Calculated properties

1. trigonal TaHg6Te4F9 (P3m1): r²SCAN with independent particles and HSE06's gap, at 589 nm birefringence at 589 nm (if below the direct band gap) 0.048, refractive index n at 589 nm (below the direct band gap) 2.48
2. monoclinic Br2ClF (P21/m): r²SCAN+rVV10 with independent particles and HSE06's gap, at 589 nm birefringence at 589 nm (if below the direct band gap) 0.994, refractive index n at 589 nm (below the direct band gap) 2.19
3. SiClF2 (P21/c): r²SCAN+rVV10 with independent particles and HSE06's gap, at 589 nm birefringence at 589 nm (if below the direct band gap) 0.182, refractive index n at 589 nm (below the direct band gap) 1.69
4. hexagonal LiCuS (lithium copper sulfide) (P63/mmc): r²SCAN+rVV10 with independent particles and HSE06's gap, at 589 nm birefringence at 589 nm (if below the direct band gap) 0.547, refractive index n at 589 nm (below the direct band gap) 2.87
5. orthorhombic Rb2CuTaS4 (rubidium copper tantalum sulfide) (Fddd): r²SCAN with independent particles and HSE06's gap, at 589 nm birefringence at 589 nm (if below the direct band gap) 0.230, refractive index n at 589 nm (below the direct band gap) 2.21
6. orthorhombic Na2SnO2 (sodium tin oxide) (P212121): r²SCAN+rVV10 with independent particles and HSE06's gap, at 589 nm birefringence at 589 nm (if below the direct band gap) 0.197, refractive index n at 589 nm (below the direct band gap) 2.15
7. CsBrCl4 (I4/mcm): r²SCAN+rVV10 with independent particles and HSE06's gap, at 589 nm birefringence at 589 nm (if below the direct band gap) 0.326, refractive index n at 589 nm (below the direct band gap) 2.08
8. rhombohedral ZrSr2TeO6 (R-3): r²SCAN with independent particles and HSE06's gap, at 589 nm birefringence at 589 nm (if below the direct band gap) 0.013, refractive index n at 589 nm (below the direct band gap) 2.38
9. monoclinic BS2 (P21/c): r²SCAN with independent particles and HSE06's gap, at 589 nm birefringence at 589 nm (if below the direct band gap) 0.738, refractive index n at 589 nm (below the direct band gap) 2.17
10. monoclinic Zr2SnO5 (zirconium tin oxide) (P21/c): r²SCAN with independent particles and HSE06's gap, at 589 nm birefringence at 589 nm (if below the direct band gap) 0.078, refractive index n at 589 nm (below the direct band gap) 2.44
11. orthorhombic TiCaO3 (Pnma): r²SCAN with independent particles and HSE06's gap, at 589 nm birefringence at 589 nm (if below the direct band gap) 0.006, refractive index n at 589 nm (below the direct band gap) 2.32
12. monoclinic GeCN2 (P2/c): r²SCAN with independent particles and HSE06's gap, at 589 nm birefringence at 589 nm (if below the direct band gap) 0.962, refractive index n at 589 nm (below the direct band gap) 2.22
13. monoclinic NbTiSbO6 (P21/c): r²SCAN with independent particles and HSE06's gap, at 589 nm birefringence at 589 nm (if below the direct band gap) 0.234, refractive index n at 589 nm (below the direct band gap) 2.64
14. triclinic Hg2Mo2O7 (mercury molybdenum oxide) (P-1): r²SCAN with independent particles and HSE06's gap, at 589 nm birefringence at 589 nm (if below the direct band gap) 0.417, refractive index n at 589 nm (below the direct band gap) 2.26
15. orthorhombic K4CaZnSe4 (potassium calcium zinc selenide) (I222): r²SCAN with independent particles and HSE06's gap, at 589 nm birefringence at 589 nm (if below the direct band gap) 0.080, refractive index n at 589 nm (below the direct band gap) 2.07
16. monoclinic Sb2SiS2F6 (C2): r²SCAN+rVV10 with independent particles and HSE06's gap, at 589 nm birefringence at 589 nm (if below the direct band gap) 0.108, refractive index n at 589 nm (below the direct band gap) 2.05
17. CaCN2 (R-3m): r²SCAN+rVV10 with independent particles and HSE06's gap, at 589 nm birefringence at 589 nm (if below the direct band gap) 0.603, refractive index n at 589 nm (below the direct band gap) 1.87
18. Ba3Ti3O6(BO3)2 (P31m): r²SCAN with independent particles and HSE06's gap, at 589 nm birefringence at 589 nm (if below the direct band gap) 0.102, refractive index n at 589 nm (below the direct band gap) 2.06
19. rhombohedral KScO2 (potassium scandium oxide) (R-3m): r²SCAN+rVV10 with independent particles and HSE06's gap, at 589 nm birefringence at 589 nm (if below the direct band gap) 0.087, refractive index n at 589 nm (below the direct band gap) 1.88
20. trigonal LiNaSi2C4 (P3m1): r²SCAN+rVV10 with independent particles and HSE06's gap, at 589 nm birefringence at 589 nm (if below the direct band gap) 0.090, refractive index n at 589 nm (below the direct band gap) 2.57
21. orthorhombic Hg2CdSnF6 (mercury cadmium tin fluoride) (Pnnm): r²SCAN with independent particles and HSE06's gap, at 589 nm birefringence at 589 nm (if below the direct band gap) 0.214, refractive index n at 589 nm (below the direct band gap) 1.98
22. Cs2Sr(N3)4 (Cmcm): r²SCAN with independent particles and HSE06's gap, at 589 nm birefringence at 589 nm (if below the direct band gap) 0.434, refractive index n at 589 nm (below the direct band gap) 1.83
23. Hg6(PF6)Te4F3 (I4/m): r²SCAN with independent particles and HSE06's gap, at 589 nm birefringence at 589 nm (if below the direct band gap) 0.030, refractive index n at 589 nm (below the direct band gap) 2.41
24. tetragonal BaSrCu4O4 (barium strontium copper oxide) (I-4m2): r²SCAN with independent particles and HSE06's gap, at 589 nm birefringence at 589 nm (if below the direct band gap) 0.058, refractive index n at 589 nm (below the direct band gap) 2.36
25. triclinic AgNbMoO6 (silver niobium molybdenum oxide) (P-1): r²SCAN with independent particles and HSE06's gap, at 589 nm birefringence at 589 nm (if below the direct band gap) 0.372, refractive index n at 589 nm (below the direct band gap) 2.41
26. orthorhombic AlGaSiO4 (Pna21): r²SCAN with independent particles and HSE06's gap, at 589 nm birefringence at 589 nm (if below the direct band gap) 0.124, refractive index n at 589 nm (below the direct band gap) 1.86
27. monoclinic LiMg2TcN4 (lithium magnesium technetium nitride) (Pc): r²SCAN with independent particles and HSE06's gap, at 589 nm birefringence at 589 nm (if below the direct band gap) 0.058, refractive index n at 589 nm (below the direct band gap) 2.59
28. CuGa5Ti2O12 (Pbam): r²SCAN with independent particles and HSE06's gap, at 589 nm birefringence at 589 nm (if below the direct band gap) 0.138, refractive index n at 589 nm (below the direct band gap) 2.14
29. tetragonal SnF2 (tin fluoride) (P4/nmm): r²SCAN with independent particles and HSE06's gap, at 589 nm birefringence at 589 nm (if below the direct band gap) 0.099, refractive index n at 589 nm (below the direct band gap) 1.81
30. orthorhombic CaInBr3 (calcium indium bromide) (Cmcm): r²SCAN+rVV10 with independent particles and HSE06's gap, at 589 nm birefringence at 589 nm (if below the direct band gap) 0.018, refractive index n at 589 nm (below the direct band gap) 2.11
31. α-SnO (P4/nmm): r²SCAN with independent particles and HSE06's gap, at 589 nm birefringence at 589 nm (if below the direct band gap) 0.284, refractive index n at 589 nm (below the direct band gap) 2.85
32. Mg2ZnBN3 (P-6m2): r²SCAN+rVV10 with independent particles and HSE06's gap, at 589 nm birefringence at 589 nm (if below the direct band gap) 0.144, refractive index n at 589 nm (below the direct band gap) 2.22